First-principles data

Q: What does r2SCAN give for CrFeRu2 in Amm2?
A: The resistivity times mean free path along worst axis is 24.1 ×10⁻¹⁶ Ω m².

Q: What does r²SCAN+rVV10 give for Bi2AuSr4 in R-3m, no. 166?
A: The states at the Fermi level per eV per atom of its element (Sr 4d) is 0.62, the states at the Fermi level per eV per atom of its element (Au 5d) is 0.012, the states at the Fermi level per eV per atom of its element (Bi 6s) is 0.076 and the states at the Fermi level per eV per atom of its element (Bi 6p) is 0.066.

Task: estimate the HSE06 result for Cs2SeBr2F4 in I4/mmm, no. 139.
Answer: calculated band gap 2.27 eV

Q: What does r²SCAN+U give for Pt2NiZnO6 in Cmmm, no. 65?
A: The electrons per atom (filled shells, Zn 3d) is 9.9, the band centre from the valence band top (filled shells, Zn 3d) is -5.31 eV, the electrons per atom (filled shells, Ni 3d) is 8.4, the band centre from the valence band top (filled shells, Ni 3d) is -2.17 eV, the electrons per atom (filled shells, Pt 5d) is 7.6 and the band centre from the valence band top (filled shells, Pt 5d) is -4.21 eV.